Simulation summary

HfTiRuPtSb2 in Cc was studied in DFT-r2SCAN, where its lowest optical phonon at the zone centre (negative if imaginary) equals 94.74 cm⁻¹.